| compound | case | theory | remark | result |
|---|---|---|---|---|
| third intermediate in the aqueous cleavage of the Si-Sn bond of SiF3-SnH3 (a cluster model of SiGeSn) by F⁻ | 3 further explicit waters, etchant at 1 mol/L, associative path; at this point: with the bond broken and a new group on the center | ωB97M-V/SMD//B3LYP-D4 | - | intrinsic atomic orbital charge on the central Si 2.09 e; intrinsic atomic orbital charge on the leaving Sn -0.14 e; Si-O Wiberg bond order (new bond) 0.59 |
| Mg-substituted wurtzite ZnO (33.3% cation-site substitution) | (0001) film, biaxial strain ε = +2%, one quasi-random cation arrangement in a Zn32Mg16O48 cell | DFT (r2SCAN) | the same calculation in r2SCAN+rVV10 missed its lab check | optical permittivity perpendicular to c 3.66; optical permittivity along c 3.70 |
| HfO2 (amorphous, 6.7 surface OH per nm²) | surface Hf atom (bonded to 6 O, and to O of the adsorbate; 3.2 Å below the adsorbate-free surface's top heavy atom) beside intact adsorbed acetic acid, adsorbed at a surface density of 0.84 × 10¹⁴ per cm² | r2SCAN+rVV10 | one small patch, and a learned potential made the glass | shortest bond length Hf-O 2.01 Å; longest bond length Hf-O 2.25 Å; bond length Hf-O (to the adsorbate) 2.34 Å |
| gas-phase reaction AlMe2Cl + H2O → AlMe2(OH) + HCl | - | transition-state theory on CCSD(T)//ωB97M-V | not checked against measurements; the saddle lies below the separated products; the reactants first form a complex; the barrier from the reactants' complex may be much higher | log10 of the rate per molecule in s⁻¹ under 100 Pa of the co-reactant (200 °C) 2.1; log10 of the rate per molecule in s⁻¹ under 100 Pa of the co-reactant (300 °C) 2.2; log10 of the rate per molecule in s⁻¹ under 100 Pa of the co-reactant (400 °C) 2.3 |
| gaseous SiH2=NH | name: silanimine | ωB97M-V//ωB97X-D3(BJ) | - | vertical ionization energy 9.88 eV; adiabatic ionization energy 9.10 eV; adiabatic electron affinity 0.37 eV |
| α-cristobalite SiO2(101) with 4.9 single silanols per nm² | C atom (in CHCl2HfO2; bonded to H and 2 O) of the adsorbed product of the step O-HfCl3* + HCOOH → O-HfCl2(O2CH)* + HCl (earlier: HfCl4 binds at O-H and loses Cl as HCl), coverage 0.61 per nm² | r2SCAN on r2SCAN+rVV10 geometries | the product may have lower forms | Bader charge of C (ground state) 1.61 e |
| the reaction Ta(CH3)* → Ta* + CH3* on Si-terminated TaSi2(10-12) | - | RPBE//rev-vdW-DF2 | an earlier saddle may be higher; no saddle, and the path may rise further; the top lies below the separated reactants or products | energy of the proposed path's top above the adsorbed reactant 0.52 eV |
| V_O–2H complex near the a-Al2O3/bixbyite In2O3(001) interface | 0.0 Å past interface 1 into the bixbyite In2O3 | hybrid DFT (HSE06) | one site in one model; not checked against measurements | binding energy (positive if bound) relative to 2 free H atoms (charge +2 before and after) 5.88 eV; binding energy (positive if bound) relative to 2 free H atoms (charge 0 before and after) 4.30 eV; binding energy (positive if bound) relative to 2 free H atoms (Fermi level at the CBM of bixbyite In2O3) 5.28 eV |
| amorphous indium gallium zinc oxide with an atomic ratio of In:Ga:Zn = 1:3:2 | O atom (bonded to 1 Ga and 2 Zn; 3.33 Å from the defect) at an O vacancy holding one H (charge -1; as H on metal; the missing O was bonded to 1 In, 1 Ga and 1 Zn; nearest metals Zn at 1.5 Å, Ga at 1.6 Å, In at 2.4 Å, Ga at 3.1 Å and Zn at 3.3 Å) | HSE06 on r2SCAN geometries | such values missed their lab check; a learned potential made the glass; the structure isn't a minimum in HSE06; metals trap two of the electrons, and in HSE06 such forms are almost never as stable as charge +1 | quadrupole coupling C_Q of ¹⁷O 5.67 MHz |
| Si | cobalt on a lattice site (Co_Si), charge state +1 | DFT (PBEsol) | from a small supercell, whose images affect the defect strongly | distance from Co to Si (the 4 nearest Si) 2.24 Å |
| Mg in the symmetric tilt Σ3(112)/[1-10] GB of fcc Rh | Rh-site substitution, d = 3.6 Å from the GB plane, GB area per solute 0.71 nm² | DFT (r2SCAN) | this method missed its lab check | segregation energy from a substitutional site in bulk Rh (negative if bound) -0.07 eV |
| amorphous indium gallium zinc oxide with an atomic ratio of In:Ga:Zn = 2:2:1 | Ga atom (bonded to 5 O; 2.88 Å from the defect) at interstitial H (charge -1; as a hydroxyl; nearest metals Ga at 2.3 Å, In at 2.7 Å, Ga at 2.9 Å, In at 2.9 Å and Ga at 2.9 Å) | DFT (r2SCAN) | such values missed their lab check; a learned potential made the glass; metals trap two of the electrons, and in HSE06 such forms are almost never as stable as charge +1 | quadrupole coupling C_Q of ⁷¹Ga -19.7 MHz; field-gradient asymmetry η 0.65 |